TaBr2_ad on N-term. ε-TaN(10-11) by rev-vdW-DF2 → d_min(Ta–N), adsorbate Ta to surface N 1.95 angstrom, shortest Ta(adsorbate)–Ta(surface) bond length 2.75 angstrom, d_min(Br–Ta), adsorbate Br to surface Ta 2.66 angstrom, longest tantalum-bromine bond length in the adsorbate 2.62 angstrom